Computed values

Within TASK, a C dangling bond (backed by three Si) with added SH near the interface of SiO2 on the polar faces of 4H-SiC (in the 4H-SiC, 0.9 Å away from interface 2 with SiO₂, C face (0001̄)) (remark: one site in one model; one charge is only metastable; a lower structure may be missing; the same calculation in HSE06 missed its lab check) is found to have a thermodynamic charge-state transition energy (+2/+1) measured from the valence band top of 4H-SiC of -0.39 eV.